crystal & symmetry & system & functional & result & measured \\
\hline
Hg(NO3)2 & Ccce & - & r2SCAN+D4 & D_calc 5.48 g/cc & Hg(NO3)2 (phase not stated): density = 4.3 g/cm³ (298 K) \\
ordered Mg₀.₂₅Cd₀.₇₅Te & I4̄2m & - & r2SCAN+rVV10 & D_calc 5.28 g/cc; energy relative to the most stable decomposition products 2 meV atom⁻¹; energy of cohesion 2.62 eV per atom & - \\
LiMg2GaTe4 & I-4 & - & r2SCAN+rVV10 & D_calc 4.21 g/cc; energy relative to the most stable decomposition products 15 meV atom⁻¹; energy of cohesion 3.15 eV per atom & - \\
HfTa2C3 & P-3m1 & - & r2SCAN & D_calc 13.85 g/cc; energy relative to the most stable decomposition products -2 meV atom⁻¹; energy of cohesion 8.37 eV per atom; density of states at the Fermi level 0.24 per eV per atom & - \\
LiSr₁₅(O₂)₁₆ & P1 & - & r2SCAN0 & D_calc 4.49 g/cc; energy relative to the most stable decomposition products 28 meV atom⁻¹ & - \\
AuCrS₂ & R3̄m & - & r2SCAN+rVV10 & D_calc 6.86 g/cc; energy relative to the most stable decomposition products -60 meV atom⁻¹; energy of cohesion 4.17 eV per atom & - \\
Er4Mg7Ge6 & C2/m & - & r2SCAN & D_calc 5.85 g/cc; energy relative to the most stable decomposition products 47 meV atom⁻¹; density of states at the Fermi level 0.39 per eV per atom & - \\
MgTe (magnesium telluride) & P4₂/mnm & - & r2SCAN+rVV10 & D_calc 3.63 g/cc; energy relative to the most stable decomposition products 38 meV atom⁻¹; energy of cohesion 3.15 eV per atom & MgTe (phase not stated): cohesive energy = 2.86 eV per atom (heats of formation); MgTe (wurtzite, P63mc): density = 3.85 g/cm³ \\
BaB3 & P4/mmm & no spin & r2SCAN+rVV10 & D_calc 4.33 g/cc; energy of cohesion 5.66 eV per atom; density of states at the Fermi level 0.117 per eV per atom & - \\
AlTi₂VO₆ & R3 & - & r2SCAN & D_calc 4.53 g/cc; energy relative to the most stable decomposition products 51 meV atom⁻¹; energy of cohesion 6.53 eV per atom & - \\
Mg₄Mo₂O₉ & C2/c & - & r2SCAN+U & D_calc 4.51 g/cc; energy relative to the most stable decomposition products 41 meV atom⁻¹ & - \\
Li2Mg3Al2Te2Se5 & P-3m1 & - & r2SCAN & D_calc 3.98 g/cc; energy relative to the most stable decomposition products 151 meV atom⁻¹; energy of cohesion 3.42 eV per atom & - \\
GaVO₄ (gallium vanadate) & Cmcm & - & r2SCAN+U & D_calc 4.46 g/cc; energy relative to the most stable decomposition products -14 meV atom⁻¹ & - \\
CuMgBeAlS₄ & Pc & - & r2SCAN & D_calc 2.86 g/cc; energy relative to the most stable decomposition products 27 meV atom⁻¹; energy of cohesion 4.28 eV per atom & - \\
KNi₂TiO₃(AsO₄) & R3̄ & - & r2SCAN+U+rVV10 & D_calc 4.26 g/cc; energy relative to the most stable decomposition products 5 meV atom⁻¹ & - \\
Nb₇C₆Sb₂ & P3̄m1 & - & r2SCAN & D_calc 7.52 g/cc; energy relative to the most stable decomposition products 51 meV atom⁻¹; energy of cohesion 6.94 eV per atom; density of states at the Fermi level 0.49 per eV per atom & - \\
Zr₃Ir₃GaSi₂ & P6̄2m & - & PBEsol & D_calc 11.26 g/cc; density of states at the Fermi level 0.38 per eV per atom & - \\
Sr3Nb4O12 & Pnma & - & r2SCAN & D_calc 5.38 g/cc; energy relative to the most stable decomposition products 14 meV atom⁻¹; energy of cohesion 6.55 eV per atom; density of states at the Fermi level 0.21 per eV per atom & - \\
LiNi2Ga3 & P4/mmm & - & r2SCAN & D_calc 7.41 g/cc; energy relative to the most stable decomposition products 73 meV atom⁻¹; energy of cohesion 3.57 eV per atom; density of states at the Fermi level 0.25 per eV per atom & - \\
KNb₁₃O₃₃ & Pmmm & - & PBEsol & D_calc 4.17 g/cc; energy relative to the most stable decomposition products 21 meV atom⁻¹ & - \\
PaHfC2 & R-3m & - & r2SCAN & D_calc 12.40 g/cc; energy relative to the most stable decomposition products 46 meV atom⁻¹; energy of cohesion 7.77 eV per atom; density of states at the Fermi level 0.43 per eV per atom & - \\
La₄Cu₃WO₁₂ & P2₁/c & - & r2SCAN+U & D_calc 7.23 g/cc; energy relative to the most stable decomposition products 46 meV atom⁻¹ & - \\
CsAlGeO₄ & Pmma & - & r2SCAN & D_calc 4.18 g/cc; energy of cohesion 5.21 eV per atom & - \\
Zn₄In₃Al₃Sb₂N₁₂ & P1 & - & r2SCAN+rVV10 & D_calc 5.98 g/cc; energy relative to the most stable decomposition products 47 meV atom⁻¹; energy of cohesion 4.16 eV per atom & - \\
Ag₂Te₃O₈ & P2₁/c & - & r2SCAN & D_calc 6.17 g/cc; energy of cohesion 3.51 eV per atom & - \\
HfZnGa₁₁As₁₃ & P1 & - & r2SCAN+rVV10 & D_calc 5.54 g/cc; energy relative to the most stable decomposition products 63 meV atom⁻¹; energy of cohesion 3.55 eV per atom & - \\
YSi₂ (yttrium disilicide) & Cmcm & - & r2SCAN & D_calc 3.97 g/cc; energy relative to the most stable decomposition products 131 meV atom⁻¹; energy of cohesion 5.00 eV per atom; density of states at the Fermi level 0.44 per eV per atom & YSi2 (phase not stated): density = 4.39 g/cm³ \\
YCrF₆ & R3̄ & - & r2SCAN & D_calc 3.50 g/cc; energy relative to the most stable decomposition products 44 meV atom⁻¹; energy of cohesion 5.36 eV per atom & - \\
CsPt₃In₄Ga & P6/mmm & - & r2SCAN+rVV10 & D_calc 8.41 g/cc; energy relative to the most stable decomposition products 133 meV atom⁻¹; energy of cohesion 4.06 eV per atom; density of states at the Fermi level 0.18 per eV per atom & - \\
Pd₂Ta₅Mo₂N₆ & P6₃/mmc & - & r2SCAN+rVV10 & D_calc 13.37 g/cc; energy relative to the most stable decomposition products 33 meV atom⁻¹; energy of cohesion 7.12 eV per atom; density of states at the Fermi level 0.19 per eV per atom & - \\
ThCo2Sn & Fm-3m & - & r2SCAN & D_calc 10.51 g/cc; energy relative to the most stable decomposition products 132 meV atom⁻¹; energy of cohesion 4.86 eV per atom; density of states at the Fermi level 0.39 per eV per atom & - \\
Hf₁₄Ru₂₀Ga₁₁ & I4/m & - & r2SCAN & D_calc 12.40 g/cc; energy relative to the most stable decomposition products -9 meV atom⁻¹; energy of cohesion 6.19 eV per atom; density of states at the Fermi level 0.09 per eV per atom & - \\